Simulation summary

## AgMgZnF6 (C2/c, no. 15)
r²SCAN results
maximum sphere-projected spin moment: 0.60 μB
min E(other magnetic orders) − min E(altermagnetic orders): -1.2 meV per magnetic atom

## SrFeRhO6 (P312, no. 149)
r²SCAN+U results
maximum sphere-projected spin moment: 2.72 μB